Simulation summary

AgIBr2 in C2/m by hybrid DFT (HSE06) -> volume 34 Å³ per atom
Sc2AlSe in R-3m by SevenNet-l3i5 (machine-learned potential) -> volume 21 Å³ per atom
Sr2IrRh3 in R-3m by DFT (r2SCAN) -> volume 19 Å³ per atom
Zr7TiCo2Ag6 in I4mm by EAM (force field) -> volume 19 Å³ per atom
Co4Pt3Pd2Ni in P4/mmm by DFT (PBEsol) -> volume 13 Å³ per atom
ScCoFeGe2 in I-4m2 by DFT (r2SCAN) -> volume 15 Å³ per atom
ScTa4Fe5 in P4/mmm by DFT (PBEsol) -> volume 14 Å³ per atom
HfCrAuSi2 in I-4m2 by DFT (r2SCAN) -> volume 16 Å³ per atom
Ca10LiIn in P-1 by DFT (r2SCAN) -> volume 39 Å³ per atom
Sr3Ca3As4P2 in P-62m by hybrid DFT (HSE06) -> volume 28 Å³ per atom
hafnium monosulfide in I4_1md by DFT (PBEsol) -> volume 17 Å³ per atom
La2NiZnO6 in R-3 by CHGNet 0.3.0 (machine-learned potential) -> volume 12 Å³ per atom